DFT results

1. GaCdSbSe (R3m, No. 160), vacant Sb site: r2SCAN+rVV10 with HSE06 band edges (remark: further charges may be stable) no-phonon line energy for hole trapping by the defect in charge state -3 0.62 eV, Franck-Condon shift dFC for capture of a hole by a center of charge -3 0.15 eV, avg. phonon energy (h⁺ capture at q = -3) 16 meV, S (Huang–Rhys, lower bound) for h⁺ capture at q = -3 9.5, classical activation energy for non-radiative capture of a hole by the defect with charge -3 0.37 eV, peak emission energy Eem for hole capture at charge -3 (if radiative) 0.47 eV
2. Ga2Sr3P4 (110) surface (C2/c, No. 15), top layer GaP, then Sr: r2SCAN change in distance of the outermost Ga atoms from the slab midplane on relaxation -0.45 Å, change in distance of the outermost P atoms from the slab midplane on relaxation 0.15 Å
3. Mn(SO4)2 (C2/m), (010) surface, ending in 2 O over MnS2O4, from the bulk band edges: r2SCAN+U+rVV10 valence band maximum below the vacuum level 8.9 eV
4. NbInCa2O6 (010) surface (P2_1/c, No. 14), top layer O, then O and Ca, from the bulk band edges: HSE06 valence band maximum below the vacuum level 7.8 eV
5. α-W2La2O9, interstitial La, defect formation energy minimized over growth conditions: r2SCAN with HSE06 band edges formation energy for EF in the middle of the band gap 0.93 eV
6. HfTi4Bi4 (I4/m), (110) surface, ending in Bi over Ti: r2SCAN change in distance of the outermost Bi atoms from the slab midplane on relaxation 0.01 Å
7. Y3Ga5O12 (Ia-3d), Y vacancy: r2SCAN with HSE06 band edges (remark: further charges may be stable) charge-state transition level (2-/3-) referenced to the VBM 2.39 eV, charge-state transition level (2-/3-) under the CBM 2.96 eV
8. Y2C3N6 (100) surface (C2/m, No. 12), top layer N, then C, from the bulk band edges: r2SCAN conduction band minimum below the vacuum level 3.0 eV
9. In4IrCa (100) surface (Pmma, No. 51), top layer In, then CaIrIn: r2SCAN vacuum work function 3.9 eV
10. Al2GeTe (I-42d), (110) surface, ending in Al over GeTe, from the bulk band edges: HSE06 valence band maximum below the vacuum level 5.2 eV
11. half-Heusler SnRhTa (110) surface, top layer SnRhTa, then SnRhTa: r2SCAN computed surface band gap 0.00 eV
12. C15H10Cl2O (P-1), Cl vacancy, site 2i at 0.07 0.94 0.11: DD-RSH-CAM charge-state transition level (+/0) referenced to the VBM 0.06 eV, charge-state transition level (+/0) under the CBM 4.14 eV
13. 3R-MoSeS, vacant S site, defect formation energy minimized over growth conditions: r2SCAN+rVV10 with HSE06 band edges formation energy for EF in the middle of the band gap 1.76 eV
14. breyite (CaSiO3), interstitial O, defect formation energy minimized over growth conditions: r2SCAN with HSE06 band edges formation energy for EF in the middle of the band gap 2.20 eV
15. Mn2ErSi2 (001) surface (I4/mmm, No. 139), top layer Si, then 2 Mn: r2SCAN vacuum work function 4.6 eV
16. SiAsSe3 (10-17) surface (R-3, No. 148), top layer Se, then Se (out of SiSe), Si (out of SiSe), Se, As and Se, from the bulk band edges: r2SCAN+rVV10 conduction band minimum below the vacuum level 4.1 eV